Calculated properties

r2SCAN on HSE06 geometries run on rutile GeO2 [P42/mnm], Cr on Ge's site, charge -1, spin 3/2, about D2h symmetry, nucleus: Ge with 6 O at 1.84 to 1.92 Å, 3.43 Å from the atom with the most spin, mean of 4 alike finished: CQ(⁷³Ge) = 23.2 MHz, site spin magnetisation (Voronoi-cell integration) = 0.002 electrons